{"compound": "Si5C", "space_group": "Imm2", "system": "neutral Si vacancy (next to 1 C), 30-atom cell", "method": "r²SCAN", "density of states within about 0.4 eV of the Fermi energy [states/eV per atom]": 0.167}
{"compound": "A15 AlV3", "system": "Al-site Cd, 1 out of 8", "method": "GGA-PBEsol", "density of states within about 0.4 eV of the Fermi energy [states/eV per atom]": 1.425, "maximum spin magnetic moment on a single atom [Bohr magnetons]": 0.000}
{"compound": "GeSb2Se4", "space_group": "R-3m, rhombohedral", "method": "GGA-PBE", "density of states within about 0.4 eV of the Fermi energy [states/eV per atom]": 0.406}
{"compound": "Ru11Rh", "space_group": "Amm2", "system": "neutral Ru vacancy (site 7 of 8), 36-atom cell", "method": "r2SCAN+D3(BJ)-ATM", "density of states within about 0.4 eV of the Fermi energy [states/eV per atom]": 0.858}
{"compound": "Pt2Mo", "space_group": "Immm, orthorhombic", "system": "neutral missing Mo atom, 27-atom simulation cell", "method": "GGA-PBEsol", "density of states within about 0.4 eV of the Fermi energy [states/eV per atom]": 0.673}
{"compound": "Al3Ga3N3As2P", "space_group": "P31m, trigonal", "method": "r2SCAN+D4", "density of states within about 0.4 eV of the Fermi energy [states/eV per atom]": 0.092}
{"compound": "NaK3", "space_group": "Fm-3m, cubic", "method": "PW91", "density of states within about 0.4 eV of the Fermi energy [states/eV per atom]": 0.684}
{"compound": "ZrSnS2Se2", "space_group": "P2/m", "system": "under +3% of biaxial strain in the (100) plane (on the ordered crystal's own axes)", "method": "PBE+D3(BJ)", "density of states within about 0.4 eV of the Fermi energy [states/eV per atom]": 0.249}
{"compound": "Ti3TaSi3Ge", "space_group": "Pmm2, orthorhombic", "system": "Ti-site vanadium (site 1 of 3), 1 out of 12", "method": "GGA-PBE", "density of states within about 0.4 eV of the Fermi energy [states/eV per atom]": 0.605}
{"compound": "Ti4HfN5", "space_group": "R-3m, rhombohedral", "method": "GGA-PBEsol", "density of states within about 0.4 eV of the Fermi energy [states/eV per atom]": 0.381}
{"compound": "WAlN2", "space_group": "Cm", "method": "optB88-vdW", "density of states within about 0.4 eV of the Fermi energy [states/eV per atom]": 0.201}
{"compound": "NbCr2Ta3C6", "space_group": "Pmm2, orthorhombic", "method": "DFT-LDA", "density of states within about 0.4 eV of the Fermi energy [states/eV per atom]": 0.460, "spin polarization ratio near the Fermi energy [%]": 25.23, "maximum spin magnetic moment on a single atom [Bohr magnetons]": 1.749}
{"compound": "Al3Co6TaNiTi", "space_group": "Pmm2, orthorhombic", "method": "DFT-LDA", "density of states within about 0.4 eV of the Fermi energy [states/eV per atom]": 0.971, "spin polarization ratio near the Fermi energy [%]": -29.20, "maximum spin magnetic moment on a single atom [Bohr magnetons]": 1.221}
{"compound": "Nb2Sn2S5ClSe2", "space_group": "Cm", "system": "close pair", "method": "PBE+D3(BJ)", "density of states within about 0.4 eV of the Fermi energy [states/eV per atom]": 0.299}
{"compound": "Zr3HfN4", "space_group": "Pm-3m, cubic", "method": "GGA-PBEsol", "density of states within about 0.4 eV of the Fermi energy [states/eV per atom]": 0.307}
{"compound": "Cs4PF", "space_group": "Pmn21, orthorhombic", "method": "GGA-PBEsol", "remark": "doubtful", "density of states within about 0.4 eV of the Fermi energy [states/eV per atom]": 0.311}